Computed values

r²SCAN+rVV10 gives the (20-1) surface of monoclinic LiGeSbO5 in Cc (remark: perhaps lowered by a distortion) a γ_surf of 1.39 J m-2. r²SCAN predicts that the (111) surface of orthorhombic SrCoO2 in Cmcm has a γ_surf of 0.87 J m-2. r²SCAN+rVV10 gives the (10-1) surface of patrónite (VS4) a γ_surf of 0.18 J m-2. r²SCAN+rVV10 gives the (-411) surface of triclinic CrIn3Al8Sb12 in P1 a γ_surf of 0.69 J m-2. r²SCAN gives the (01-12) surface of rhombohedral LiTaTeO6 in R3 (remark: may be polar) a γ_surf of 1.40 J m-2. r²SCAN gives the (111) surface of tetragonal Fe2Al3Si in P4mm a γ_surf of 1.85 J m-2. r²SCAN predicts that the (001) surface of orthorhombic LiNi2O4 in Imma (remark: may be polar) has a γ_surf of 1.16 J m-2. r²SCAN predicts that the (111) surface of tetragonal YZrRu2 in P4/mmm has a γ_surf of 2.13 J m-2. r²SCAN predicts that the (110) surface of cubic NaBaNdWO6 in F-43m has a γ_surf of 1.10 J m-2. r²SCAN predicts that the (101) surface of TaCo4Al3 in I4/mmm has a γ_surf of 2.66 J m-2. r²SCAN gives the (10-1) surface of monoclinic AgPtO2 in P2/m (remark: may be polar) a γ_surf of 0.77 J m-2. r²SCAN+rVV10 gives the (112) surface of chalcopyrite BeGeP2 (remark: may be polar) a γ_surf of 1.48 J m-2. r²SCAN+rVV10 gives the (11-22) surface of trigonal Zr2O in P312 a γ_surf of 1.94 J m-2. r²SCAN gives the (100) surface of monoclinic Sr8Hf7ZrN16 in C2/m a γ_surf of 0.81 J m-2. r²SCAN gives the (110) surface of marcasite-type RuSb2 a γ_surf of 1.29 J m-2. r²SCAN gives the (11-1) surface of triclinic Ag2Mo2O7 a γ_surf of 0.39 J m-2. r²SCAN predicts that the (-211) surface of triclinic Ba8CrRh7F40 in P-1 has a γ_surf of 0.49 J m-2. r²SCAN predicts that the (331) surface of In3AlP4 in P-43m (remark: may be polar) has a γ_surf of 0.99 J m-2. r²SCAN predicts that the (010) surface of monoclinic La2Rh2In in C2/c has a γ_surf of 0.89 J m-2. r²SCAN gives the (105) surface of orthorhombic La3Pd4P4 in Immm a γ_surf of 1.09 J m-2. r²SCAN predicts that the (10-12) surface of hexagonal YPt2In in P6_3/mmc has a γ_surf of 1.27 J m-2. r²SCAN predicts that the (111) surface of orthorhombic Yb4Ni2C5 in Pmm2 has a γ_surf of 1.24 J m-2. GGA-PBEsol predicts that the (11-1) surface of monoclinic Ca7GeRu16O48 in Cm (remark: may be polar) has a γ_surf of 0.76 J m-2. r²SCAN+rVV10 predicts that the (201) surface of pyrite-type MgTe2 has a γ_surf of 0.56 J m-2. r²SCAN+rVV10 predicts that the (101) surface of tetragonal Ba8Sb4H2O in I4/mmm has a γ_surf of 0.63 J m-2. r²SCAN gives the (211) surface of tetragonal Dy2InGe2 in P4/mbm a γ_surf of 0.91 J m-2. r²SCAN predicts that the (103) surface of tetragonal Sr2Zn3As2O2 in I4/mmm has a γ_surf of 0.74 J m-2. r²SCAN+rVV10 predicts that the (102) surface of orthorhombic ZrFeSi in Pnma has a γ_surf of 2.68 J m-2. r²SCAN+rVV10 predicts that the (11-20) surface of hexagonal Nb3SbTe3 in P6_3/m has a γ_surf of 1.00 J m-2. r²SCAN gives the (001) surface of triclinic RhGe15Te8Se8 in P1 (remark: may be polar) a γ_surf of 0.25 J m-2. r²SCAN gives the (01-12) surface of μ-Ta6Ni7 a γ_surf of 2.88 J m-2. r²SCAN gives the (210) surface of triclinic Mg8Cd7SnTe4Se12 in P1 a γ_surf of 0.36 J m-2.